Calculated properties

Ru3IrZr2 in R-3m, rhombohedral, (0001) biaxial strain, ε = +1.5% by r2SCAN => mean atomic volume 16.8 Å³/atom
V2FeSi2 in P4/mbm, tetragonal by PBEsol => E_f -0.49 eV per atom
In4AgCuNi6 in I4/mmm, tetragonal by r2SCAN => density of states N(E) averaged over approximately EF ± 0.4 eV 0.529 states/eV per atom
spinel Mg2GeO4 by optB88-vdW => hole eff. mass (directional harmonic avg.) 0.895 m_e
rutile VO2 in P42/mnm, +3.6% shear strain between [110] and [001] by PBEsol => density of states N(E) averaged over approximately EF ± 0.2 eV 0.508 states/eV per atom, spin polarization near the Fermi level 82.75 %, largest single-site spin moment (m_max) 1.020 μB, strain energy per atom 5.253 meV atom⁻¹, shear stress τ 4.814 GPa
Ni6Co2FeMn3 in Pmm2, orthorhombic by PBEsol => density of states N(E) averaged over approximately EF ± 0.4 eV 1.233 states/eV per atom, spin polarization near the Fermi level 16.03 %, largest single-site spin moment (m_max) 2.738 μB
PdCoFe2 in Cmmm, orthorhombic by PBEsol => mean atomic volume 12.1 Å³/atom
Nb2Zr2B3 in C2/m, monoclinic by r2SCAN => mean atomic volume 15.2 Å³/atom
Sr2WTiO6 in C2/m, -1.6% uniaxial strain along [100] by SevenNet-l3i5 (machine-learned potential) => strain energy per atom 1.676 meV atom⁻¹, uniaxial normal stress (compression negative) -1.970 GPa
YbTlS2 in P63/mmc, hexagonal, with the lattice vectors of CsYbS2 by PBEsol => C33 62.45 GPa, C44 10.27 GPa, Poisson's ratio (Voigt–Reuss–Hill average) 0.245, longitudinal sound speed in the polycrystalline material 2.843 km/s, polycrystalline transverse sound velocity 1.653 km/s, θD^el 182.3 K
NbZr2Si2 in P4/mbm, tetragonal, uniaxially strained by -3.6% along [110] by SG4 => mean atomic volume 17.0 Å³/atom
V6O in P-31m by SCAN => density of states N(E) averaged over approximately EF ± 0.2 eV 1.349 states/eV per atom
Al5Ni in P-3m1, trigonal by EAM (force field) => mean atomic volume 15.8 Å³/atom
HfCu2SSe2 in C2/m, monoclinic by r2SCAN => mean atomic volume 20.2 Å³/atom
Zr4SnS7Se3 in P3m1 by rev-vdW-DF2 => hole eff. mass (directional harmonic avg.) 0.313 m_e
Al5Cu2Co2Ir in C2/m, monoclinic by TM => density of states N(E) averaged over approximately EF ± 0.2 eV 0.480 states/eV per atom